Simulation summary

We ran rev-vdW-DF2//r2SCAN+rVV10 on the removal of one surface atom as Nb(g) on initially bare Nb(110), after adsorbing 1.1 H per nm² (0.92 nm² cell) (remark: not checked against measurements; an upper bound) and found that its removal energy at the easiest site found, with any ligands taken from the surface is 8.85 eV.
When the removal of one surface atom as SiF4(g) on initially bare Si0.5Ge0.5(100), with buckled dimers (p(2×2)), after adsorbing 6.5 HF per nm² (1.23 nm² cell) is calculated with r2SCAN+rVV10 (remark: not checked against measurements; a rebuilt layer, which a real surface needn't reach; an upper bound; one random arrangement of the alloy), the removal energy at the easiest site found, with any ligands taken from the surface is 2.27 eV.
We ran HSE06//r2SCAN+rVV10 on the removal of one surface atom as GaF3(g) on GaN(0001) with 0.75 ML F (relative to top-layer Ga) and 5.7 HF nm⁻² adsorbed (1.05 nm² cell) (remark: not checked against measurements; a rebuilt layer, which a real surface needn't reach; an upper bound; the polar slab has an unscreened field) and found that its removal energy at the easiest site found, with any ligands taken from the surface is 3.02 eV.